| Crystal | Space group | System | Method | Result | expt. |
|---|---|---|---|---|---|
| Li6CaCl8 | Fm-3m | - | MACE-MPA-0 (machine-learned potential) | atomic volume 19.5 Å3/atom | - |
| BiTi8O7 | Cmmm | +2.4% biaxial strain in the (001) plane | GGA-PBE | atomic volume 13.0 Å3/atom | - |
| zinc-blende mercury selenide | F-43m | +3% biaxial strain in the (001) plane | GGA-PBEsol | E(ε) − E(0) 5.582 meV/atom; average in-plane stress (tensile positive) 1.052 GPa | - |
| cinnabar-type mercury telluride | - | - | PBE+D3(BJ) | computed Eg 0.69 eV | HgTe (phase not stated): band gap 0.0 eV (zero-gap material) |
| palladium diphosphide (PdP2) | C2/c | - | PET-OMat-S (machine-learned potential) | lowest Γ-point phonon frequency excluding acoustic modes (imaginary reported as negative) 123.5 cm^-1 | - |
| MoSnS4 | Imma | - | RPBE | density of states N(E) averaged over approximately EF ± 0.4 eV 0.496 states/eV per atom | - |
| Ga2AgCo | Amm2 | - | GGA-PBE | ΔEf 0.03 eV/atom | - |
| In6TeSe2S3 | Cm | -3.6% uniaxial strain along [100] | r2SCAN+D3(BJ) | average electron effective mass 0.14 m₀ | - |